monoclinic Fe7Ca2O12 (C2/m, No. 12) by r²SCAN+U -> ΔEf -1.9 eV/atom
orthorhombic Ho2PoS2 (Immm, No. 71) by r²SCAN+rVV10 -> density 6.66 g/cm³, energy relative to competing phases 20 meV per atom
hexagonal ReHfSi (P-62m, No. 189) by PBE -> shear modulus 135.2 GPa, Young's modulus (Y) 336 GPa
hexagonal ReWB (P6222, No. 180), spin polarisation off by r2SCAN -> density 17.79 g/cm³, cohesion energy 7.49 eV/atom, electronic density of states at the Fermi level N(EF) 0.40 per eV per atom